Calculated properties

crystal & space group & theory & result \\
\hline
Al1 N2 W1 & P3m1 & vdW-DF-cx & calculated band gap 0.0 eV \\
Cs1 F1 H2 Sr1 & P4/mmm & r2SCAN & density 3.583 g/cm³; mean distance to the nearest neighbour 2.602 Å; lattice constant a 4.846 Å; lattice constant c 4.767 Å; mean distance from the Sr site to its 6 nearest neighbours 2.410 Å \\
Ca3 Pb1 Se4 & Pmmm & AM05 & calculated band gap 1.8 eV \\
Ga1 Ni2 Zn1 & P4/mmm & PBEsol & lowest optical phonon at the zone centre (negative if imaginary) 165.9 cm⁻¹ \\
Al1 Cu2 S4 Tl1 & I$\bar{4}$ & SevenNet-l3i5 (machine-learned potential) & shear modulus (Hill average) 22.18 GPa; Young's modulus (Hill average) 60.07 GPa; elastic constant C11 87.20 GPa; elastic constant C12 57.46 GPa; elastic constant C13 59.98 GPa; elastic constant C33 89.42 GPa \\
ZnGaAlSeTe3 & P1 & r2SCAN+SOC & electron effective mass 0.42 m_e \\
Au5 Mn1 & Cmmm & LDA & density of states within about 0.2 eV of the Fermi level 0.410 states/eV per atom; spin polarisation near the Fermi level -29.22 %; largest spin moment on one atom 3.911 μB \\
Cd1 Cs1 Cu1 S2 & Cmme & HSE06 & calculated smallest direct gap 3.468 eV \\